dried amorphous SiO2, with strained, exposed Si and 1.4 free OH per nm², N atom (in C9H24N3Zr; bonded to 2 C and Zr; N-C 1.45 to 1.47 Å, N-Zr 2.12 Å) of reacted Zr(NEtMe)4 (split into C9H24N3Zr (on O and Si) and C3H8N (on Si)), coverage 0.69 per nm²
functional: r2SCAN+rVV10
remark: one small patch, and a learned potential made the glass; the surface is metastable, as it has a lower form; other products may be lower
height above the adsorbate-free surface's top heavy atom: 1.4 Å

gaseous GaMe(NMe3), name: methyl(trimethylamine)gallium
functional: ωB97M-V without VV10//ωB97X-D3(BJ)
dipole moment: 3.33 D

H interstitial near the interface of fully strained Al0.25Ga0.75N on GaN(0001), 2.7 Å into the GaN from interface 1, the Ga face, (0001), of GaN against Al0.25Ga0.75N, bonded to 1 N at charge +1, bonded to 3 Ga at charge -1
functional: hybrid DFT (HSE06)
remark: one site in one model; a metastable level; this method missed its lab check
transition level above valence band of GaN (0/-1): 2.02 eV
transition level below conduction band of GaN (0/-1): 1.19 eV
transition level above valence band of Al0.25Ga0.75N (0/-1): 2.26 eV
transition level below conduction band of Al0.25Ga0.75N (0/-1): 1.46 eV

Ga2O3(010) (β phase, bare surface), reaction GaCl3* + TMEDA(g) → GaCl3(TMEDA)* (TMEDA = tetramethylethylenediamine) at a top Ga atom (originally bonded to 3 O), 1.37 nm² cell
functional: ωB97M-V//r2SCAN+rVV10
remark: not checked against measurements; a state may be metastable; the surface is metastable, as it has a lower form
reaction energy of the ligand's uptake: -1.01 eV

InGaZnO4 (amorphous), O atom (bonded to 2 In and 1 Ga; 2.93 Å from the defect) at an O vacancy (charge 0; the missing O was bonded to 1 In and 3 Ga; nearest metals Ga at 1.8 Å, Ga at 2.3 Å, Ga at 2.3 Å, In at 2.4 Å and Ga at 3.6 Å)
functional: HSE06 on r2SCAN geometries
remark: such values missed their lab check; a learned potential made the glass; it may ionize in a larger cell
quadrupole coupling C_Q of ¹⁷O: 6.09 MHz

the reaction ScCl3* + AlI2* → AlClI2* + ScCl2* on Al/Sc-terminated Al3Sc(111)
functional: rev-vdW-DF2
remark: this method puts whole depositions too far uphill
reaction energy (each species adsorbed separately): 0.64 eV

isolated neutral Ba–Ba atom pair, lowest electronic state found, head-on collision, by centre-of-mass energy
functional: scalar-relativistic PBE0
remark: not checked against measurements
distance of closest approach (at 1000 eV): 0.753 Å
distance of closest approach (at 3000 eV): 0.539 Å

production of OH⁻ plus ZrCl by dissociative attachment of a free electron to vapor-phase ZrCl(OH)
functional: CCSD(T)//ωB97X-D3(BJ)
remark: not checked against measurements; a ground state's spin is unsure
thermochemical threshold energy at 0 K: 4.07 eV